DFT results

PaB12 in Fm-3m | DFT (r2SCAN) | bulk modulus B0 247 GPa
PbWO4 in I41/amd | DFT (r2SCAN) | bulk modulus B0 71 GPa; vs experiment: PbWO4 (I41/a): bulk modulus 67 GPa
lutetium bismuth antimonide (Lu3BiSb2) in #164 | DFT (r2SCAN) | bulk modulus B0 65 GPa
iron cobalt phosphide (FeCoP2) in #14 | DFT (r2SCAN) | bulk modulus B0 216 GPa
thallium zinc sulfide (Tl2Zn3S4) in #72 | DFT (r2SCAN) | bulk modulus B0 37 GPa
tungsten oxide (W4O7) in #227 | r2SCAN+U | bulk modulus B0 264 GPa
K2PbTeCl2 in I4/mmm | r2SCAN+rVV10 | bulk modulus B0 28 GPa
MgZrFe4 in F-43m | DFT (r2SCAN) | bulk modulus B0 111 GPa
Sc5S4Cl2 in #164 | DFT (r2SCAN) | bulk modulus B0 38 GPa
Li3Y4MgSn4Bi4 in #115 | r2SCAN+rVV10 | bulk modulus B0 51 GPa
strontium platinum antimonide (SrPtSb) in #187 | r2SCAN+rVV10 | bulk modulus B0 70 GPa
gallium aluminum telluride (GaAlTe5) in #82 | r2SCAN+rVV10 | bulk modulus B0 24 GPa
ordered Sn0.5Ge0.5S in #4 | r2SCAN+rVV10 | bulk modulus B0 29 GPa
KYHf3CN4 in #160 | DFT (r2SCAN) | bulk modulus B0 158 GPa
PbBO3 in #167 | DFT (r2SCAN) | bulk modulus B0 101 GPa
tantalum vanadium germanide (Ta2V3Ge) in #166 | DFT (r2SCAN) | bulk modulus B0 204 GPa
GeSi8As7 in P2/m | DFT (r2SCAN) | bulk modulus B0 22 GPa
lithium vanadium iron germanide (LiVFeGe) in #216 | DFT (r2SCAN) | bulk modulus B0 67 GPa
Pt2ZrO6 in P42/mnm | DFT (r2SCAN) | bulk modulus B0 240 GPa
lanthanum nickel ruthenium phosphide (LaNiRuP2) in #119 | DFT (r2SCAN) | bulk modulus B0 118 GPa
uranium tungsten oxide (UWO6) in #1 | r2SCAN+U | bulk modulus B0 30 GPa
cubic antiperovskite Na3HTe | DFT (r2SCAN) | bulk modulus B0 26 GPa
Sr2VWO6 in P4/mmm | DFT (r2SCAN) | bulk modulus B0 176 GPa
LiHoMgWN4 in #7 | DFT (r2SCAN) | bulk modulus B0 93 GPa
strontium molybdenum oxide (Sr3MoO6) in #14 | DFT (r2SCAN) | bulk modulus B0 116 GPa
ordered Hg0.5Cd0.5As2 in #7 | r2SCAN+rVV10 | bulk modulus B0 52 GPa
MnIr2Se4 in C2/m | DFT (r2SCAN) | bulk modulus B0 82 GPa
Au2SiTe3 in #36 | r2SCAN+rVV10 | bulk modulus B0 59 GPa
Pb3Se2S in #194 | r2SCAN+rVV10 | bulk modulus B0 56 GPa
cobalt aluminum rhodium sulfide (Co2AlRh3S8) in #166 | r2SCAN+rVV10 | bulk modulus B0 109 GPa
MnCrVO6 in P42nm | r2SCAN+U | bulk modulus B0 237 GPa
intermetallic ThIrSn in #189 | DFT (LDA) | bulk modulus B0 155 GPa